Simulation summary

As2 In3 P1 (space group P2_1), tin-for-indium substitution (SnIn) (site 2 of 3), 1 out of 12
functional: r2SCAN
remark: doubtful
substitution energy E_sub: 1.22 eV

C3 Si1 Zr4 (space group P6_3/mmc), neutral silicon vacancy (VSi), 64-site supercell
functional: HSE06
remark: doubtful
average DOS within approximately ±0.4 eV of the Fermi level: 0.198 states/eV per atom

Pd1 Rh1 V6 (space group Pm-3), neutral carbon interstitial defect (C(i)), 32-site supercell
functional: HSE06
average DOS within approximately ±0.4 eV of the Fermi level: 0.741 states/eV per atom

TaNiGa (space group F-43m), neutral Ga vacancy, 24-atom cell, from the pure elements
functional: PET-OMat-S+D3(BJ) (machine-learned potential)
ΔEf: 4.46 eV

Hf1 Ra1 S3 (space group Pm), neutral native hafnium interstitial (Hf(i)), 30-site supercell
functional: DD-RSH-CAM
remark: doubtful: the moment doesn't fit the electron count, so bands are partly filled on this k-mesh
calculated largest energy gap near the Fermi level: 0.445 eV
calculated gap between the highest occupied and lowest unoccupied levels: 0.000 eV
net spin magnetization integrated over the cell: 1 μB
largest atomic spin magnetic moment: 0.433 μB

Pd2Se3 (space group R-3c), (0001) surface, 5.5 Å film
functional: PBEsol
vacuum work function: 5.52 eV

Cu1 Ge2 Sr2, slab model of the (010) surface, about 9 Å thick, orientation given in the ordered crystal's axes, with sodium in place of the outermost strontium
functional: r2SCAN
calculated energy band gap: 0.00 eV

As1 In3 N2 (space group P3m1), phosphorus-for-nitrogen substitution (PN) (site 1 of 2), 1 out of 8
functional: HSE06
average DOS within approximately ±0.4 eV of the Fermi level: 0.095 states/eV per atom

Ag3 Sn1 (space group I4/mmm), neutral tin vacancy (VSn), 32-site supercell
functional: PBEsol
average DOS within approximately ±0.4 eV of the Fermi level: 0.265 states/eV per atom

Ag1 Sb1 Sn2 (space group R-3m)
functional: r2SCAN
unit-cell parameter a: 4.237 Å
unit cell dimension c: 20.25 Å
calculated density: 7.392 g/cm³
mean nearest-neighbour distance: 2.934 Å
shortest interatomic distance: 2.895 Å

LaAuAs (space group P3m1), neutral La vacancy, 27-atom cell
functional: vdW-DF-C09
average DOS within approximately ±0.4 eV of the Fermi level: 0.479 states/eV per atom

Ir2 Mg3 Si2 Zn1 (space group P3m1), copper-for-magnesium substitution (CuMg) (next to 4 Ir, 4 Mg and 3 Si), 1 out of 12
functional: PBEsol
average DOS within approximately ±0.4 eV of the Fermi level: 0.302 states/eV per atom